Calculated properties

## Sc5IrZn4 intermetallic [P4/mmm], Lu-for-Sc substitution (site 1 of 3), substitution level 1/20
MACE-MPA-0 (machine-learned potential) results
substitution energy: 0.11 eV

## YSc3In2N6 (yttrium scandium indium nitride) [P3m1], S-for-N substitution (site 1 of 6), substitution level 1/24
N12 results
remark: doubtful: it includes the strain energy of another functional's geometry
substitution energy: 0.40 eV

## BaIr2Sn2 intermetallic [Cmme], Al-for-Sn substitution (4-fold site), substitution level 1/12
HSE results
substitution energy: -0.38 eV

## Nb2IrRh intermetallic [P4/mmm], Hf-for-Nb substitution, substitution level 1/16
GGA-PBEsol results
substitution energy: -0.50 eV

## ZrSn3Se8 [P-1], I substituting for Se (site 1 of 4), 1 in 16
HSE results
remark: doubtful: it includes the strain energy of another functional's geometry
substitution energy: -0.20 eV

## Zr2TiIn intermetallic [P4/mmm], Ta-for-Zr substitution, substitution level 1/16
PET-MAD-S 1.6 (machine-learned potential) results
substitution energy: 0.51 eV

## Be3ZnTe4 (beryllium zinc telluride) [P-43m], As-for-Te substitution, substitution level 1/32
r²SCAN results
substitution energy: 1.25 eV

## MoRu4Ni3 intermetallic [Pmm2], Mn-for-Ru substitution (next to 4 Mo, 4 Ni and 4 Ru), substitution level 1/16
PET-OMat-S (machine-learned potential) results
substitution energy: -0.10 eV

## WCrFeAl [F-43m], Ge substituting for Al, 1 in 8
BEEF-vdW results
remark: doubtful: it includes the strain energy of another functional's geometry
substitution energy: 0.59 eV

## Sc7P3 (scandium phosphide) [P6_3mc], W-for-Sc substitution (site 1 of 3), substitution level 1/28
HSE results
substitution energy: 0.85 eV

## MgHfZrZn [P4mm], W substituting for Hf, 1 in 8
optB88-vdW results
remark: doubtful: it includes the strain energy of another functional's geometry
substitution energy: 1.11 eV

## La2AgCu3 intermetallic [Fmmm], Au-for-Ag substitution, substitution level 1/6
N12 results
remark: doubtful: it includes the strain energy of another functional's geometry
substitution energy: -0.97 eV